Computed values

Compound	Space group	Case	Method	Remark	Theoretical smallest direct gap [eV]
PdHgS<sub>2</sub>	P3m1, #156	-	DFT-r2SCAN	doubtful: it relaxed to a cell whose proportions differ from the given one's by over 8%	0.576
ordered Sc<sub>0.25</sub>Al<sub>0.75</sub>N	Pm, #6	under biaxial strain of +2% in the (100) plane	DFT-HSE06	-	4.600
Cs<sub>2</sub>AlH<sub>5</sub>	P4/mmm, #123	-	WC	-	2.798
Na<sub>2</sub>HOCl	P2<sub>1</sub>/m, #11	-	B1WC	-	5.439